Calculations on monoclinic Ag3PSe4 (#5) (temperature: 600, doping: 21) with r2SCAN's bands with HSE06's correction to the gap (with spin-orbit coupling) yield a calculated bandgap including spin-orbit coupling (negative if the bands overlap) of 1.67 eV.
Calculations on ZnAl2GeN4 (I-4) (temperature: 600, doping: 21) with r2SCAN's bands with HSE06's correction to the gap (with spin-orbit coupling) yield a calculated bandgap including spin-orbit coupling (negative if the bands overlap) of 4.11 eV.
With r2SCAN's bands with HSE06's correction to the gap (with spin-orbit coupling), we obtain for cubic Zr3N4 (temperature: 300, doping: 20) a calculated bandgap including spin-orbit coupling (negative if the bands overlap) of 1.53 eV.
With r2SCAN's bands with HSE06's correction to the gap (with spin-orbit coupling), we obtain for Cu2CdSiS4 (I-42m) (temperature: 600, doping: 21) a calculated bandgap including spin-orbit coupling (negative if the bands overlap) of 2.27 eV.